DFT results

Crystal	Space group	Theory	Density of states within about 0.2 eV of the Fermi level [states/eV per atom]
trigonal In3Ni2	P-3m1	r²SCAN	0.309